Calculated properties

formula & experiment & method & calculated maximum gap around the Fermi energy [eV] & calculated occupied-unoccupied gap [eV] \\
\hline
baddeleyite O$_{2}$Ti & O2Ti (phase not stated): band gap = 3.0 eV (298 K) & HSEsol & 3.722 & 3.722 \\